Simulation summary

intermetallic MnCuAuZn [F-43m] was studied in r²SCAN, where its free-carrier plasma energy without interband screening equals 7.49 eV, its position of the lowest plasmon resonance equals 12.50 eV, its −Re(ε)/Im(ε) at a wavelength of 633 nm equals 1.5, its total solar absorptance of an opaque surface equals 31 %, its VLT (10 nm film) equals 52 % and its mean imaginary dielectric constant ε₂ due to interband transitions at wavelengths of 800 to 2500 nm equals 11. Within r²SCAN, PbPdSi(P₂O₇)₂ [P2₁/m] is found to have an energy spacing of the two uppermost valence bands of 0.00 eV. intermetallic Zn₃Ga₁₂Al [P-1] was studied in r²SCAN, where its mean net atomic charge of Zn from Bader analysis equals 0.05 e, its mean net atomic charge of Ga from Bader analysis equals -0.08 e and its mean net atomic charge of Al from Bader analysis equals 0.85 e. intermetallic CaLa₄Pt₄ [I4/m] was studied in r²SCAN, where its C16 equals 6.9 GPa. Within r2SCAN+rVV10, La₆P₂SeS₃ [C2/m] is found to have a real relative permittivity (n² − k²) at 633 nm of 1.5 and an ε″(633 nm) of 1.3. Within r2SCAN+rVV10, the cesium thorium uranium selenide Cs₃ThU₃Se₈ [R-3m] is found to have a cell volume per atom of 36.0 Å³/atom. Within r²SCAN, the zirconium manganese cobalt phosphide ZrMnCoP₂ [I-4m2] is found to have a cell volume per atom of 12.8 Å³/atom. Within r²SCAN, the yttrium manganese iron silicide YMnFeSi₂ [I-4m2] is found to have a ΔHf of -0.61 eV/atom. intermetallic ScMgCo₄ [F-43m] was studied in r²SCAN, where its d ln M/d ln V equals 0.80 and its bulk modulus under hydrostatic loading equals 137 GPa. Within r2SCAN+rVV10, the rubidium lithium lutetium bromide Rb₂LiLuBr₆ [Fm-3m] is found to have a dE_g/dP of -48.4 meV/GPa, a calculated derivative of the band gap with respect to ln V of 1.12 eV, a calculated direct band gap deformation potential ∂Eg,dir/∂ln V of 1.12 eV and a bulk modulus under hydrostatic loading of 23.2 GPa. Within r2SCAN+rVV10, the lanthanum silver bismuth antimonide LaAgBiSb [P4/nmm] (remark: metallic, and in good metals electrons carry most of the heat) is found to have a bulk-to-shear modulus ratio of 1.87, a compressional wave velocity of 3.57 km s⁻¹, a shear-wave speed cs of 2.00 km s⁻¹, an average elastic wave velocity vm of 2.22 km s⁻¹, a characteristic Debye temperature Θ of 220 K and a minimum lattice thermal conductivity of 0.46 W/m-K. Within r2SCAN+rVV10, the lanthanum zinc gallium selenide La₃ZnGaSe₇ [P6₃] is found to have a density-of-states mass of conduction electrons of 1.0 mₑ, an effective conduction band density of states (300 K) of 2.6e+19 cm⁻³, an energy separation to the next conduction band of 0.33 eV, a mh* of 0.74 mₑ, a mh* (DOS) of 0.95 mₑ and a valence band effective density of states Nv at 300 K of 2.3e+19 cm⁻³.